Calculated properties

Crystal; Symmetry; Case; Theory; Cleavage energy [J/m²]
PbCdTe2; No. 160; two-dimensional (2D) nanosheet, layer number N = 1; PET-OMat-S+D3(BJ) (machine-learned potential); 0.3